Task: estimate the LDA result for CsRbK2ZnSb2 (R3m).
Answer: mh* (harmonic average over directions) 1.178 m0, G_VRH 3.88 GPa, Hill-averaged Young's modulus 10.66 GPa, C11 21.99 GPa and C12 8.63 GPa